{"formula": "third transition state in the aqueous cleavage of the Si-O bond of Si(CH3)(OH)2-OSi(OH)3 (a cluster model of a low-k organosilicate) by H3PO4 with H3O⁺", "case": "3 further explicit waters, etchant at 1 mol/L, its parts already together, associative path; at this point: Si-O breaks", "xc": "B3LYP-D4/C-PCM", "Si-O bond distance (bond to the leaving group) [Å]": 2.308, "imaginary frequency (absolute value) [cm⁻¹]": 92}
{"formula": "TS1 for Si-O cleavage of SiH(GeH3)2-OH (SiGe cluster model) by HF + H3O⁺ in aqueous solution", "case": "3 further explicit waters, etchant at 1 mol/L, its parts already together, associative path; at this point: Si-F forms and 3 H transfers", "xc": "B3LYP-D4/C-PCM", "Si-O bond distance (bond to the leaving group) [Å]": 1.811, "imaginary frequency (absolute value) [cm⁻¹]": 181, "incipient Si–F bond length [Å]": 2.361, "angle between the forming bond and the leaving-group bond [deg]": 173}
{"formula": "second intermediate in the aqueous cleavage of the Si-O bond of Si(OH)2F-OH by water (helped by H3PO4)", "case": "3 further explicit waters, etchant at 1 mol/L, associative path; at this point: adduct", "xc": "B3LYP-D4/C-PCM", "Si-O bond distance (bond to the leaving group) [Å]": 1.689}
{"formula": "second transition state in the aqueous cleavage of the Si-O bond of Si(OH)3-OH by water", "case": "1 further explicit water, in pure water, associative path; at this point: Si-O breaks and 2 H transfers", "xc": "B3LYP-D4/C-PCM", "Si-O bond distance (bond to the leaving group) [Å]": 1.795, "imaginary frequency (absolute value) [cm⁻¹]": 612}
{"formula": "the fifth transition state in the aqueous cleavage of the Si-O bond of SiF3-OGa(OH)2(H2O) (a cluster model of a silicate of Ga) by HF2⁻", "case": "3 further explicit waters, etchant at 1 mol/L, associative path; at this point: Si-O breaks", "xc": "B3LYP-D4/C-PCM", "Si-O bond distance (bond to the leaving group) [Å]": 2.999, "imaginary frequency (absolute value) [cm⁻¹]": 32}
{"formula": "fourth intermediate in the aqueous cleavage of the Si-O bond of Si(OSiH3)2F-OSiH3 (a cluster model of SiO2) by water", "case": "3 further explicit waters, in pure water, associative path; at this point: adduct", "xc": "B3LYP-D4/C-PCM", "Si-O bond distance (bond to the leaving group) [Å]": 1.941}
{"formula": "intermediate in the aqueous cleavage of the Si-O bond of Si(CH3)2(OH)-OSi(OH)3 (a cluster model of a low-k organosilicate) by two HF", "case": "3 further explicit waters, etchant at 1 mol/L, its parts already together, associative path; at this point: adduct", "xc": "B3LYP-D4/C-PCM", "Si-O bond distance (bond to the leaving group) [Å]": 1.653, "d(Si–F) of the new bond [Å]": 1.806, "angle subtended at the central atom by the added group and the leaving group [deg]": 91}
{"formula": "second transition state in the aqueous cleavage of the Si-O bond of Si(OH)3-OGe(OH)3 (a cluster model of SiGe's oxide) by H2PO4⁻", "case": "3 further explicit waters, etchant at 1 mol/L, associative path; at this point: Si-O breaks and 2 H transfers", "xc": "B3LYP-D4/C-PCM", "Si-O bond distance (bond to the leaving group) [Å]": 1.906, "imaginary frequency (absolute value) [cm⁻¹]": 705}